5-layer MoS$_2$ slab with the stacking sequence AbA-CaC-AcA-CaC-AbA, stacking notation starts at the bottom, capitals mark anions | DFT (LDA) (remark: not checked against measurements) | vacuum-aligned VBM (upper-side vacuum) -5.512 eV | conduction band minimum relative to the top vacuum level -4.705 eV
4-layer WSe$_2$ with AbA CaC AcA CbC stacking, stacking notation starts at the bottom, capitals mark anions | DFT (LDA) (remark: not checked against measurements) | vacuum-aligned VBM (upper-side vacuum) -5.137 eV | conduction band minimum relative to the top vacuum level -4.134 eV
bilayer α-In$_2$Se$_3$ with oppositely polarized layers (tetrahedral sides outward) in AbBcA BaCcB registry, under a normal load of 8 GPa, stacking sequence read from the bottom, uppercase = anion | rev-vdW-DF2 (remark: not checked against measurements; rough, as the gap is nearly or fully closed; a layer's own planes slip at some shifts, so it may keep its form only by symmetry; the stacking is a saddle in r2SCAN+rVV10 once the layers' own planes may shear) | vacuum-aligned VBM (upper-side vacuum) -4.709 eV | conduction band minimum relative to the top vacuum level -4.721 eV
5-layer stack of WS2 in AbA CaC AbA BaB AbA stacking, stacking notation starts at the bottom, capitals mark anions | rev-vdW-DF2 with spin-orbit coupling (remark: not checked against measurements) | valence band edge E$_v$ at the zone centre relative to the vacuum above the top surface -5.373 eV | VBM weight on layer 1 from the bottom 4 % | VBM weight on layer 2 from the bottom 21 % | VBM weight on layer 3 from the bottom 38 % | VBM weight on layer 4 from the bottom 29 % | VBM weight on layer 5 from the bottom 7 %